Computed values

## ordered CdSe0.75S0.25 (P-43m)
revPBE results
average volume per atom: 29.5 A^3/atom